r2SCAN meta-GGA run on Pb2Fe2OS2F2 (I4/mmm, tetragonal), under biaxial strain of -1% in the (001) plane finished: relative change in the (001) interplanar spacing = 1.117 %